First-principles data

amorphous InGaZnO4 with 6.9 OH per nm², reaction [C4H9S]* + Hf(NMe2)4 → NMe2* + [C4H9S]Hf(NMe2)3 (Hf(NMe2)4 = tetrakis(dimethylamido)hafnium) at a full inhibitor layer of butanethiol (bound by BuSH + OH* → C4H9S* + H2O; 5.2 per nm²), 1.16 nm² cell by optB88-vdW//r2SCAN+rVV10 (remark: not checked against measurements; a higher saddle may lie on the way; from a constrained structure, not a true saddle; one patch of a glass that a learned potential made; the slab has a lower form) → transition-state energy (relative to the separated reactants) 1.30 eV, activation barrier (from the adsorbed state) 2.33 eV
β-Si$_3$N$_4$(0001) slab carrying 6.0 OH and 6.0 NH surface groups per nm², reaction [C4H12NSi]* + Ru(tmm)(CO)3 → [C4H12NSi]Ru(tmm)(CO)2* + CO (Ru(tmm)(CO)3 = tricarbonyl(trimethylenemethane)ruthenium) at a full inhibitor layer of bis(dimethylamino)dimethylsilane (bound by SiMe2(NMe2)2 + H* → SiC4H12N* + C2H7N; 2.0 per nm²), A = 1.50 nm² per cell by ωB97M-V//r2SCAN+rVV10 (remark: not checked against measurements; an unconfirmed saddle; the slab has a lower form) → transition-state energy (relative to the separated reactants) 1.42 eV, activation barrier (from the adsorbed state) 1.84 eV